Simulation summary

rVV10 gives hexagonal GeSe2 (#186) (-3% biaxial strain in the (0001) plane) a density of states within about 0.2 eV of the Fermi energy of 0.379 states/eV per atom, a strain energy per atom of 11.14 meV atom⁻¹ and an average in-plane stress (tensile positive) of -2.804 GPa.